DFT results

[r²SCAN] monoclinic HfO2 (P21/c), Zr on Hf's site, charge 0: average net Bader charge of 4 hafnium atoms at a distance of 3.4 Å from the defect centre = 2.65 e, Bader charge of one Hf atom 3.5 Å from the defect center = 2.65 e, Bader charge of one Hf atom 3.6 Å from the defect center = 2.65 e, Bader charge of one O atom 3.6 Å from the defect center = -1.29 e, Bader charge of one Hf atom 4.0 Å from the defect center = 2.65 e, average net Bader charge of 2 oxygen atoms at a distance of 5.4 Å from the defect centre = -1.35 e